Computed values

Crystal	System	Functional	Remark	A_iso(¹¹⁵In) [MHz]	¹¹⁵In HFCC (smallest-magnitude principal component) [MHz]	A_mid(¹¹⁵In) (hyperfine principal value of intermediate magnitude) [MHz]	Strongest principal hyperfine coupling to the indium-115 nucleus [MHz]
a-InGaZnO4	In atom (neighbours O at 2.04, 2.11, 2.16, 2.24 and 2.26 Å; H at 2.13 Å; nearest metal Zn at 3.04 Å; 2.13 Å from the defect) at an O vacancy holding two H (charge +1; as two H on metals; the missing O was bonded to 3 In and 1 Zn; nearest metals Zn at 1.7 Å, In at 2.3 Å, In at 2.3 Å, In at 2.5 Å and Zn at 3.0 Å)	LAK on r2SCAN geometries	a learned potential made the glass; the structure isn't a minimum in HSE06; the isotropic part lacks core polarization; this form is never the stable one in HSE06	9.5	-1.9	-6.4	36.9